{"formula": "W2BaO6", "sg": "#12", "xc": "r²SCAN+U", "remark": "the magnetic order is undecided", "magnetic moment [μB/atom]": 0.22}
{"formula": "Cs3BiO3", "sg": "P213", "xc": "the study of doping limits (r²SCAN, against HSE06's band edges)", "n-type doping limit below the conduction-band bottom [eV]": 0.61}
{"formula": "W2K2O7", "sg": "#14", "xc": "r²SCANh", "theoretical least direct gap [eV]": 4.32, "density [g/cm³]": 5.81, "energy above competing phases [meV/atom]": -21}
{"formula": "ZnB4N4", "sg": "#164", "xc": "DFT (r2SCAN)", "shear modulus [GPa]": 77, "Young's modulus [GPa]": 187}